Calculated properties

tetragonal ordered Sc₀.₅Ga₀.₂₅Al₀.₂₅N (space group P4/mmm), P = 5 GPa
functional: HSE06
mean atomic volume: 10.0 Å³ per atom

tetragonal Pd₃Au₄ (space group I4/mmm)
functional: EAM (force field)
mean atomic volume: 16.0 Å³ per atom